| Compound | Symmetry | System | Theory | Result |
|---|---|---|---|---|
| Mg5La2Y (110) surface | I4/mmm | film thickness 10.3 Å | HSE06 hybrid DFT | work function 3.4 eV |
| WV2IrO8 | Imm2 | Sc substituting for V (site 2 of 2), 1 in 6 | HSE06 hybrid DFT | density of states within about 0.4 eV of the Fermi level 0.003 states/eV per atom; net spin moment of the cell 7 μB; largest spin moment on one atom 1.564 μB |
| niobium gallium carbide MAX phase | - | Au_{Nb} center, site fraction 1/16 | DFT (PBEsol) | substitution energy 3.4 eV |
| Na3Sr3Sb2Bi | - | (10-10) film, ca. 14 Å thick, in the ordered crystal's own setting, outermost Sr sites occupied by Ba | HSE06 hybrid DFT | calculated band gap 0.9 eV |